Simulation summary

[transition-state theory on optB88-vdW//r²SCAN+rVV10 (no better than guessing on published processes)] Ru(0001) (clean) vs. a-HfO2 (6.7 OH nm⁻²), initial uptake of tricarbonyl(2,3-dimethylbutadiene)ruthenium with no inhibitor, partial pressure of the precursor: 10 Pa (remark: r2SCAN+rVV10 missed its lab check on sticking probabilities; first steps on ideal surfaces, not a film's selectivity; one patch of a glass that a learned potential made; this approach missed its lab check on selectivity; uptake on HfO2 may be too low; uptake on Ru(0001) may be too high): log10 of the uptake rate ratio of Ru(0001) to HfO2 at 150 °C = 12.5, log10 of the uptake rate ratio of Ru(0001) to HfO2 at 250 °C = 11.1, log10 of the uptake rate ratio of Ru(0001) to HfO2 at 350 °C = 10.1